Simulation summary

the tantalum niobium nitride TaNbN in P4/nmm was studied in DFT (PBE), where its lowest optical phonon at the zone centre (negative if imaginary) equals 95.50 cm⁻¹.

YAlPAs in R3m (in the InAlPAs lattice) was studied in DFT (PBEsol), where its lowest optical phonon at the zone centre (negative if imaginary) equals -31.68 cm⁻¹, its mean electronic relative permittivity equals 9.578 and its long-wavelength refractive index (mean over directions) equals 3.095.

orthorhombic PdSe2 was studied in r²SCAN+rVV10, where its lowest optical phonon at the zone centre (negative if imaginary) equals 67.02 cm⁻¹.

Within PET-MAD-S 1.6 (machine-learned potential), NaAsNBr in R3m is found to have a lowest optical phonon at the zone centre (negative if imaginary) of 59.41 cm⁻¹.

the lithium aluminum sulfide LiAlS2 in P3m1 was studied in MACE-MPA-0 (machine-learned potential), where its lowest optical phonon at the zone centre (negative if imaginary) equals 86.09 cm⁻¹.

Within MACE-MPA-0 (machine-learned potential), the lutetium silicide LuSi2 in P6/mmm is found to have a lowest optical phonon at the zone centre (negative if imaginary) of 135.5 cm⁻¹.

Within PET-OMAD-S+D3(BJ) (machine-learned potential), AlYO3 in P3m1 (at 2 GPa) is found to have a lowest optical phonon at the zone centre (negative if imaginary) of 149.9 cm⁻¹.

Within SevenNet-l3i5+D3(BJ) (machine-learned potential), the scandium oxide Sc2O3 in R3m is found to have a lowest optical phonon at the zone centre (negative if imaginary) of 126.4 cm⁻¹.